## orthorhombic Y3InSe6 [Cmc21]
r2SCAN+rVV10 results
electric field gradient Vzz at In: -6.93 ×10²¹ V/m²
asymmetry parameter η of the In EFG tensor: 0.59
In quadrupolar coupling magnitude: 129 MHz
highest-frequency In NQR line: 20.9 MHz

## monoclinic NaTiF5 [C2/c]
DFT (r2SCAN) results
formation energy per atom: -3.5 eV atom⁻¹

## TaNi6Zn5 [Cmmm]
DFT (r2SCAN) results
Fermi-level DOS including spin-orbit effects: 0.39 per eV per atom
cohesive energy Ec including the spin-orbit interaction: 3.76 eV atom⁻¹

## rhombohedral ordered Hf0.75Ti0.25N [R-3m]
DFT (r2SCAN) results
Hf 5d projected DOS at the Fermi level (states/eV per Hf atom): 0.39
Ti 3d projected DOS at the Fermi level (states/eV per Ti atom): 0.90
N 2p projected DOS at the Fermi level (states/eV per N atom): 0.097